Calculated properties

Formula & Symmetry & System & experimental value & Functional & Remark & Electron affinity χ [eV] \\
\hline
trigonal InGaSbAs(11$\bar{2}$0) surface & P3m1, No. 156 & 6.6 Å film & - & DFT (PBE) & - & 4.28 \\
hexagonal BN & P$\bar{6}$m2, No. 187 & sheet, 2 layers & BN (cubic, F-43m): electron affinity -0.3 eV & DFT-LDA & doubtful & 1.81 \\
WMoS2Te2 & - & sheet, under +2.4% of biaxial strain in its plane & - & r2SCAN meta-GGA & - & 4.03 \\
ScGaN2 & P3m1 & (11-20) surface, 10.1 Å film & - & HSE06 hybrid DFT & - & 2.01 \\
monoclinic PbZnS$_{2}$(010) surface & Cm, No. 8 & 3.7 Å film & - & r2SCAN meta-GGA & - & 2.79 \\
BiTeI & P63mc & sheet, 1 layer & - & PBE0@PBE & doubtful & 3.53 \\
NaI & - & (110) film, about 11 Å thick & - & PBE+D3(BJ) & - & 2.35 \\
monoclinic Li$_{2}$GaAlO$_{4}$(010) surface & C2/m, No. 12 & 4.3 Å film & - & DFT-LDA & - & 3.77 \\